DFT results

4H-SiC [P63mc], Be on Si's site next to N on C's site, 4H polytype, charge 0, spin 1/2, on the hexagonal site of C and the hexagonal site of Si, about Cs symmetry, nucleus: C with 1 Be at 1.81 Å and 3 Si at 1.85 to 1.87 Å, 3.17 Å from the atom with the most spin, mean of 2 alike | PBEsol on HSE06 geometries | A_iso(¹³C): 8.99 MHz | ¹³C anisotropic hyperfine parameter b (A∥ = a + 2b): 6.89 MHz | integrated spin magnetization in the atom's Voronoi volume: 0.066 electrons
carbon [Fd-3m], substitutional Ag (AgC), charge -1, spin 1, about C3v symmetry, nucleus: C with 4 C at 1.50 to 1.57 Å, 2.56 Å from the atom with the most spin, mean of 6 alike | PBEsol on HSE06 geometries | A_iso(¹³C): -4.86 MHz | ¹³C anisotropic hyperfine parameter b (A∥ = a + 2b): 0.69 MHz | integrated spin magnetization in the atom's Voronoi volume: 0.013 electrons